compound, space group, case, functional, lattice constant a [Å], lattice constant c [Å], observed
hexagonal TaN (tantalum(III) nitride), No. 189, in the ε modification, PBEsol, 5.182, 2.896, "a = 5.191, c = 2.906 Å (ε, hexagonal)"